Simulation summary

Calculations on the point defect Au(Pd)^{×} (site 2 of 4) in CrPd9Au2 (P4/mmm) (24-site supercell, all Δμ = 0 relative to the elemental phases) with PBEsol (remark: not the ground state) yield an E_form of 0.0 eV.
With r2SCAN, we obtain for a neutral La interstitial in La3Te2S (P-3m1) (24-atom cell, from the pure elements) an E_form of 3.9 eV.
Calculations on a neutral N vacancy (site 2 of 4) in Sc5In3N8 (P2/m) (32-atom cell, from the pure elements) with PET-MAD-S 1.6 (machine-learned potential) yield an E_form of 2.4 eV.
Calculations on the point defect Va(S)^{×} (site 6 of 6) in HfZrPtS6 (P3m1) (36-site supercell, all Δμ = 0 relative to the elemental phases) with r²SCAN+rVV10 (remark: doubtful: it includes the strain energy of another functional's geometry) yield an E_form of 4.1 eV.
Calculations on the point defect C(i)^{×} in Mg2NiIn8 (P4/mmm) (33-site supercell, all Δμ = 0 relative to the elemental phases) with PET-OMat-S (machine-learned potential) yield an E_form of 2.4 eV.
With PBEsol, we obtain for the point defect S(Se)^{×} in CdHgSSe (Pmn2_1) (32-site supercell, all Δμ = 0 relative to the elemental phases) an E_form of -0.1 eV.
Calculations on a neutral Se vacancy (next to 3 Cd and 1 Mg) in MgCd6ZnSe8 (I-4m2) (32-atom cell, from the pure elements) with vdW-DF3-opt2 (remark: doubtful: it includes the strain energy of another functional's geometry) yield an E_form of 2.6 eV.
Calculations on the point defect Va(La)^{×} in LaY4 (R-3m) (35-atom simulation cell, Y-rich chemical potentials) with PET-OMAD-S (machine-learned potential) yield an E_form of 0.9 eV.
Calculations on the point defect Va(Se)^{×} (site 3 of 3) in Zn8S5Se3 (R3m) (48-site supercell, all Δμ = 0 relative to the elemental phases) with PET-MAD-S 1.6 (machine-learned potential) yield an E_form of 3.8 eV.
Calculations on the point defect Rh(Sb)^{×} (site 2 of 3) in Sr2Rh3AgSb4 (P-4m2) (30-site supercell, all Δμ = 0 relative to the elemental phases) with BEEF-vdW (remark: doubtful: it includes the strain energy of another functional's geometry) yield an E_form of 1.0 eV.
Calculations on the point defect Ir(i)^{×} in Ir2HgO6 (P-31m) (27-site supercell, all Δμ = 0 relative to the elemental phases) with LDA (remark: doubtful: it includes the strain energy of another functional's geometry) yield an E_form of -0.1 eV.
Calculations on the point defect Va(Ta)^{×} (site 3 of 3) in Ta5Mo3 (P4/mmm) (32-atom simulation cell, Mo-rich chemical potentials) with MACE-MPA-0 (machine-learned potential) yield an E_form of 3.4 eV.
With r²SCAN+rVV10, we obtain for the point defect Sb(Te)^{×} (next to 3 Ge and 3 Sb) in InSbGeTe4 (R3m) (28-site supercell, all Δμ = 0 relative to the elemental phases) an E_form of 0.7 eV.
Calculations on a neutral Li interstitial in BaLaAuTe3 (P21/m) (24-atom cell, from the pure elements) with r2SCAN (remark: doubtful: it includes the strain energy of another functional's geometry) yield an E_form of -0.7 eV.
With PBEsol, we obtain for the point defect Va(Ga)^{×} (site 2 of 2) in In4Ga2As5Sb (P1) (24-site supercell, all Δμ = 0 relative to the elemental phases) (remark: doubtful) an E_form of 2.1 eV.
With BEEF-vdW, we obtain for a neutral Al-on-Zr antisite (site 2 of 2) in Zr4AlC2Sb (P-6m2) (32-atom cell, from the pure elements) (remark: doubtful: it includes the strain energy of another functional's geometry) an E_form of 2.3 eV.
Calculations on the point defect B(i)^{×} in Au2Ag3 (C2/m) (30-atom simulation cell, Ag-rich chemical potentials) with PBEsol yield an E_form of 1.9 eV.
With N12, we obtain for the point defect Ge(Si)^{×} (next to 2 Ge and 2 Si) in SnGeSi4 (I-4m2) (30-site supercell, all Δμ = 0 relative to the elemental phases) (remark: doubtful: it includes the strain energy of another functional's geometry) an E_form of -0.1 eV.
With PBEsol, we obtain for the point defect H(i)^{×} in Si (P222_1) (72-site supercell, all Δμ = 0 relative to the elemental phases) an E_form of 1.3 eV.
Calculations on the point defect Va(Ni)^{×} (next to 4 Ni and 8 Pt) in NiPt (C2/m) (32-atom simulation cell, Ni-rich chemical potentials) with MACE-MPA-0 (machine-learned potential) yield an E_form of 1.2 eV.
Calculations on the point defect Va(C)^{×} (site 3 of 4) in Zr6TiC7 (R-3m) (42-site supercell, all Δμ = 0 relative to the elemental phases) with SG4 (remark: doubtful: it includes the strain energy of another functional's geometry) yield an E_form of 0.8 eV.
Calculations on the point defect P(Sb)^{×} (next to 3 Al and 1 In) in In2Al5P4Sb3 (Cm) (70-site supercell, all Δμ = 0 relative to the elemental phases) with r²SCAN+rVV10 yield an E_form of -0.8 eV.
Calculations on the point defect Va(Cu)^{×} (next to 9 Cu and 3 Mo) in MoCu5 (R-3c) (36-atom simulation cell, Cu-rich chemical potentials) with PBEsol yield an E_form of 1.5 eV.
With PET-OMAD-S (machine-learned potential), we obtain for a neutral Zr vacancy (next to 3 C and 3 N) in Zr8C4N3O (R-3m) (32-atom cell, from the pure elements) an E_form of 6.3 eV.